Computed values

When Mg:Hf0.5Zr0.5O2 in the antipolar Pbca phase, 3.12 cation% Mg, with compensating V_O on 1.56% of O sites (clamped to the polar phase's (001) plane at +1% biaxial strain, in its own lowest orientation, one quasi-random Zr16Hf15MgO63 cell) is calculated with r2SCAN+rVV10, the effective coordination number of O is 3.4 and the mean bond length of O is 2.141 Å.
When antipolar orthorhombic (Pbca) HfO2 with Al on 3.12% of the cation sites and H on 1.56% of the anion sites (stress-free, one quasi-random Hf31AlO63H cell) is calculated with r2SCAN+rVV10, the effective coordination number of O is 3.4 and the mean bond length of O is 2.123 Å.
When Ga:Hf0.5Zr0.5O2 in the antipolar Pbca phase, 12.5 cation% Ga, with compensating V_O on 3.12% of O sites (clamped to the polar phase's (001) plane at 0% biaxial strain, in its own lowest orientation, one quasi-random Hf14Zr14Ga4O62 cell) is calculated with r2SCAN+rVV10, the effective coordination number of O is 3.3 and the mean bond length of O is 2.116 Å.
We ran r2SCAN+rVV10 on non-polar orthorhombic HfO2 (space group Pbcn) co-doped with 6.25 cat.% Mg and 12.5 cat.% Ta (stress-free, one quasi-random Hf26Ta4Mg2O64 cell) and found that its effective coordination number of O is 2.9 and its mean bond length of O is 2.063 Å.
We ran r2SCAN+rVV10 on Al,V-codoped polar orthorhombic ZrO2 (Pca2₁) with 3.12% Al and 3.12% V on the cation sites (stress-free, one quasi-random Zr30AlVO64 cell) and found that its effective coordination number of O is 3.2 and its mean bond length of O is 2.113 Å.
We ran r2SCAN+rVV10 on B3-type Zn0.67Mg0.33O:La with cation-site occupancies of 8.33% La and 4.17% compensating vacancies (stress-free, one quasi-random Zn26Mg16La4O48 cell) and found that its effective coordination number of O is 3.6 and its mean bond length of O is 1.977 Å.
When Ba:Hf0.5Zr0.5O2 in the antipolar Pbca phase, 3.12 cation% Ba, with compensating V_O on 1.56% of O sites (clamped to the polar phase's (111) plane at -1% biaxial strain, in its own lowest orientation, one quasi-random Zr16Hf15BaO63 cell) is calculated with r2SCAN+rVV10, the effective coordination number of O is 3.3 and the mean bond length of O is 2.132 Å.